First-principles data

1. 4H-SiC covered by a-Al0.6Ga0.4O1.29N0.14: r²SCAN with hybrid band edges (remark: a learned potential made the glass; this method failed a lab check: barrier for electrons) electron injection barrier -0.086 eV
2. Cs2SnCl6 (111) contacted by Y2C (0001): r²SCAN+rVV10 with HSE06 band edges (remark: this method failed a lab check: a barrier's change between two metals on one substrate) n-type Schottky barrier height -0.43 eV, p-type Schottky barrier height 4.35 eV
3. R-3m Bi(01-12) on P42/mcm AgTaF6(102): r²SCAN+rVV10 with HSE06 band edges (remark: this method failed a lab check: a barrier's change between two metals on one substrate) n-type Schottky barrier height 3.28 eV, p-type Schottky barrier height 1.91 eV
4. monolayer h-BN on a Ti (0001) electrode: r²SCAN+rVV10 with HSE06 band edges n-type Schottky barrier height 1.80 eV, p-type Schottky barrier height 3.821 eV
5. Pd3Pb on ZnO(0001): r²SCAN with HSE06 band edges (remark: this method failed its lab check) n-type Schottky barrier height 0.05 eV, p-type Schottky barrier height 2.45 eV
6. P63/mmc Nb2GaC(0001) on R-3m RbLuSe2(0001): r²SCAN+rVV10 with HSE06 band edges (remark: this method failed a lab check: a barrier's change between two metals on one substrate) n-type Schottky barrier height 2.65 eV, p-type Schottky barrier height 0.01 eV
7. AlGaN2 (0001) contacted by HfGa3: r²SCAN with HSE06 band edges (remark: this method failed its lab check) n-type Schottky barrier height 1.16 eV, p-type Schottky barrier height 3.03 eV
8. RhPb on H-terminated diamond(110): r²SCAN with HSE06 band edges (remark: this method failed its lab check) n-type Schottky barrier height 4.87 eV, p-type Schottky barrier height 0.42 eV
9. monolayer PtS2 on a TaS2 electrode: r²SCAN+rVV10 with HSE06 band edges (remark: this method failed a lab check: a barrier's change between two contacts, against spectra) n-type Schottky barrier height 1.639 eV, p-type Schottky barrier height 1.011 eV
10. cubic ZrO2 (111) contacted by monoclinic MoO2 (010): r²SCAN+rVV10 with HSE06 band edges (remark: this method failed a lab check: a barrier's change between two metals on one substrate) n-type Schottky barrier height 2.19 eV, p-type Schottky barrier height 2.81 eV
11. PdSn4 on ZnSe(110): r²SCAN with HSE06 band edges (remark: this method failed its lab check) n-type Schottky barrier height 0.87 eV, p-type Schottky barrier height 1.42 eV
12. Ge (110) contacted by CrB: r²SCAN with HSE06 band edges (remark: this method failed its lab check) n-type Schottky barrier height 0.35 eV, p-type Schottky barrier height 0.30 eV